DFT results

compound & space group & method & result \\
\hline
barium cerium manganese oxide Ba3CeMn2O9 & #164 & r2SCAN+U & magnetic moment per atom 0.0 μB/atom \\
intermetallic Sr2La3Sn4 & #14 & r²SCAN & number of electrons in occupied 5p states per Sn atom 3.3; tin 5p band centre (filled states only, Fermi level at zero) -1.75 eV \\